First-principles data

- orthorhombic Lu3Ru (No. 62): r2SCAN orbital-resolved DOS at EF for Lu 5d (eV⁻¹ per Lu atom) 0.52, orbital-resolved DOS at EF for Lu 4f (eV⁻¹ per Lu atom) 0.002, orbital-resolved DOS at EF for Ru 4d (eV⁻¹ per Ru atom) 0.22
- orthorhombic Zr3Se4 (No. 65): r2SCAN orbital-resolved DOS at EF for Zr 4d (eV⁻¹ per Zr atom) 1.10, orbital-resolved DOS at EF for Se 4p (eV⁻¹ per Se atom) 0.10
- orthorhombic CaMg6Al (No. 38): r2SCAN orbital-resolved DOS at EF for Ca 3d (eV⁻¹ per Ca atom) 0.68, orbital-resolved DOS at EF for Al 3p (eV⁻¹ per Al atom) 0.57
- orthorhombic LiCe2NiS5 (No. 36): r2SCAN orbital-resolved DOS at EF for Ce 5d (eV⁻¹ per Ce atom) 0.044, orbital-resolved DOS at EF for Ce 4f (eV⁻¹ per Ce atom) 2.85, orbital-resolved DOS at EF for Ni 3d (eV⁻¹ per Ni atom) 0.37, orbital-resolved DOS at EF for S 3p (eV⁻¹ per S atom) 0.13
- Na2TiV2S6 (C2/m): r2SCAN orbital-resolved DOS at EF for Ti 3d (eV⁻¹ per Ti atom) 0.033, orbital-resolved DOS at EF for V 3d (eV⁻¹ per V atom) 0.60, orbital-resolved DOS at EF for S 3p (eV⁻¹ per S atom) 0.085
- orthorhombic Mg8Pt2Ge (No. 71): r2SCAN orbital-resolved DOS at EF for Pt 5d (eV⁻¹ per Pt atom) 0.14, orbital-resolved DOS at EF for Ge 4s (eV⁻¹ per Ge atom) 0.047, orbital-resolved DOS at EF for Ge 4p (eV⁻¹ per Ge atom) 0.47
- orthorhombic CaLaSn2 (No. 38): r2SCAN orbital-resolved DOS at EF for Ca 3d (eV⁻¹ per Ca atom) 0.50, orbital-resolved DOS at EF for La 5d (eV⁻¹ per La atom) 1.10, orbital-resolved DOS at EF for La 4f (eV⁻¹ per La atom) 0.084, orbital-resolved DOS at EF for Sn 5s (eV⁻¹ per Sn atom) 0.017, orbital-resolved DOS at EF for Sn 5p (eV⁻¹ per Sn atom) 0.37
- cubic ScMgPdCu (No. 216): r2SCAN orbital-resolved DOS at EF for Sc 3d (eV⁻¹ per Sc atom) 1.15, orbital-resolved DOS at EF for Pd 4d (eV⁻¹ per Pd atom) 0.16, orbital-resolved DOS at EF for Cu 3d (eV⁻¹ per Cu atom) 0.089
- L10 TiGa: r2SCAN orbital-resolved DOS at EF for Ti 3d (eV⁻¹ per Ti atom) 1.02, orbital-resolved DOS at EF for Ga 4s (eV⁻¹ per Ga atom) 0.014, orbital-resolved DOS at EF for Ga 4p (eV⁻¹ per Ga atom) 0.14
- rhombohedral SrY2Pt9 (No. 166): r2SCAN orbital-resolved DOS at EF for Sr 4d (eV⁻¹ per Sr atom) 0.34, orbital-resolved DOS at EF for Y 4d (eV⁻¹ per Y atom) 0.46, orbital-resolved DOS at EF for Pt 5d (eV⁻¹ per Pt atom) 0.60
- tetragonal Zn2InSb2 (No. 139): r2SCAN+rVV10 orbital-resolved DOS at EF for Zn 3d (eV⁻¹ per Zn atom) 0.013, orbital-resolved DOS at EF for In 5s (eV⁻¹ per In atom) 0.11, orbital-resolved DOS at EF for In 5p (eV⁻¹ per In atom) 0.23, orbital-resolved DOS at EF for Sb 5s (eV⁻¹ per Sb atom) 0.014, orbital-resolved DOS at EF for Sb 5p (eV⁻¹ per Sb atom) 0.48
- tetragonal LaMg9Zn2 (No. 141): r2SCAN orbital-resolved DOS at EF for La 5d (eV⁻¹ per La atom) 1.54, orbital-resolved DOS at EF for La 4f (eV⁻¹ per La atom) 0.11, orbital-resolved DOS at EF for Zn 3d (eV⁻¹ per Zn atom) 0.004